DFT results

Task: estimate the DFT-r2SCAN result for rhombohedral NbSi4C5 (space group R3m).
Answer: ρ 3.956 g/cm³, mean distance to the closest neighbouring atom 1.911 Å, lattice parameter along the a axis 3.131 Å, c-axis lattice parameter 39.35 Å and mean bond length between the Nb site and its 4 nearest neighbours 2.072 Å

Task: estimate the DFT-r2SCAN result for orthorhombic Ba3Pd2Ag2 (space group Immm).
Answer: ρ 6.553 g/cm³, mean distance to the closest neighbouring atom 3.023 Å, lattice parameter along the a axis 4.559 Å, length of lattice vector b 4.680 Å, c-axis lattice parameter 19.97 Å and mean bond length between the Ag site and its 3 nearest neighbours 2.764 Å